First-principles data

WMo3Se3Te5 (P1), substitutional Br on the Te site (site 2 of 5), 1 out of 10
functional: r²SCAN+rVV10
substitution energy: 0.41 eV

Zr3GeO8 (I-42m), substitutional La on the Zr site (8-fold site), 1 out of 12
functional: PBEsol
substitution energy: 3.08 eV

Mg4Au3Ga (P4/mmm), substitutional Zn on the Ga site, 1 out of 4
functional: BEEF-vdW
remark: doubtful: it includes the strain energy of another functional's geometry
substitution energy: -0.05 eV

MnFeSi4 (P4/mmm), substitutional Ga on the Si site (next to 4 Mn and 1 Si), 1 out of 36
functional: r2SCAN
substitution energy: 0.15 eV

Bi2S3O12 (C2/c), substitutional Ag on the Bi site, 1 out of 4
functional: HSE06
substitution energy: 5.48 eV

ZnCrAlS4 (Imma), substitutional Pb on the Al site, 1 out of 4
functional: PBEsol
substitution energy: 3.06 eV

Ba3RuFe2O9 (P-3m1), substitutional Re on the Fe site, 1 out of 4
functional: r2SCAN
remark: doubtful
substitution energy: -2.41 eV

ScAg2GaS4 (I-4), Zn substituting for Ga, 1 in 5
functional: r²SCAN+rVV10
substitution energy: 1.25 eV

InSb-IV (Cmcm), substitutional Nb on the In site (site 1 of 2), 1 out of 12
functional: PET-OMAD-S (machine-learned potential)
substitution energy: 1.17 eV

ordered Ga0.5Al0.5N (R3m), substitutional O on the N site (next to 1 Al and 3 Ga), 1 out of 16
functional: PBEsol+D3
remark: doubtful: it includes the strain energy of another functional's geometry
substitution energy: -0.90 eV

Al8C3N4 (R-3m), substitutional Li on the Al site (next to 1 C and 3 N), 1 out of 24
functional: HSE06
remark: doubtful: it includes the strain energy of another functional's geometry
substitution energy: 3.64 eV

Cd3HgZn2Te6 (Pm), substitutional Sb on the Te site (next to 1 Cd and 3 Zn), 1 out of 12
functional: LDA
remark: doubtful: it includes the strain energy of another functional's geometry
substitution energy: 1.32 eV

HfCoPdIn (F-43m), substitutional Ni on the Pd site, 1 out of 8
functional: r2SCAN
remark: doubtful: it includes the strain energy of another functional's geometry
substitution energy: 1.10 eV

Cu2ZnSnS4 (I-4), Lu substituting for Sn, 1 in 4
functional: r2SCAN
substitution energy: -3.19 eV

TaSe3 (P21/m), substitutional Sr on the Ta site (site 1 of 2), 1 out of 12
functional: r²SCAN+rVV10
substitution energy: 0.61 eV

rock-salt PbS, substitutional Nb on the Pb site, 1 out of 16
functional: PBEsol
remark: doubtful
substitution energy: 1.20 eV